DFT results

monoclinic Cu2Se3 (space group C2) by r²SCAN+rVV10 → cell volume per atom 19.3 Å3/atom
cubic Mg15BeO16 (space group F-43m) by r²SCAN0 → cell volume per atom 9.1 Å3/atom